Calculated properties

Q: What does PBE give for B2 RuAl [#221] (P = 7.5 GPa)?
A: The density of states within about 0.2 eV of the Fermi energy is 0.767 states/eV per atom, the mean Fermi speed is 5.709 10⁵ m/s, the Drude plasma energy ħω_p averaged over directions is 7.911 eV and the directionally averaged resistivity–mean free path product is 5.501 10⁻¹⁶ Ω m².

Task: estimate the SCAN result for PbAl2ZrO6 [P4/mmm].
Answer: B0 222 GPa